Calculated properties

formula & space group & case & functional & remark & ω$_{max}$(Γ) [1/cm] \\
\hline
CdSnS$_{2}$ & P4/mmm & - & SevenNet-0 (machine-learned potential) & without LO-TO splitting & 113 \\
Ga$_{4}$BP$_{4}$Sb & R3m & under an applied pressure of 3 GPa & PET-OMAD-S (machine-learned potential) & without LO-TO splitting & 585 \\